Crystal	System	Method	Remark	C_Q (e²qQ/h) of ¹¹⁵In [MHz]
InGaZnO4 (amorphous, low density, 4.75 g/cm³)	In atom (bonded to 5 O; 3.10 Å from the defect) at interstitial H (charge -1; as H on metal; nearest metals In at 1.8 Å, Ga at 2.8 Å, In at 3.1 Å, In at 3.1 Å and Zn at 3.2 Å)	LAK on r2SCAN geometries	such values missed their lab check, which had only other elements; a learned potential made the glass; usually not the lowest form at this charge	274